Simulation summary

At the r²SCAN+rVV10 level, a freestanding (001)-oriented monoclinic HfO2 (P21/c) thin film with a thickness of 6 cation layers (2×1 cell, bare, doped with 1 Y for Hf and 1 interstitial H per 53 Å² cell, dopants in the outermost cation layer) (remark: this method missed its lab check) shows a ΔE_seg of Y from the middle of the slab (favorable if < 0) of -2.067 eV per Y.